Calculated properties

Q: What does HSE06 on r2SCAN geometries give for an O atom (bonded to 1 In and 3 Zn; 3.09 Å from the defect) at interstitial H (charge -1; as H on metal; nearest metals In at 1.9 Å, Zn at 1.9 Å, Zn at 2.4 Å, In at 2.5 Å and Ga at 3.2 Å) in amorphous In-Ga-Zn oxide (In:Ga:Zn = 5:1:6) (remark: such values missed their lab check; a learned potential made the glass; usually not the lowest form at this charge; the sign means little, as η is near 1)?
A: The ¹⁷O quadrupole coupling constant (C_Q) is -2.11 MHz.

Q: What does LAK on r2SCAN geometries give for an O atom (bonded to 2 In and 1 Ga at 1.86 to 2.10 Å) in a-In–Ga–Zn–O with cation ratio In:Ga:Zn = 4:1:1 (pristine, quenched model 3) (remark: such values missed their lab check; a learned potential made the glass)?
A: The ¹⁷O quadrupole coupling constant (C_Q) is 4.18 MHz.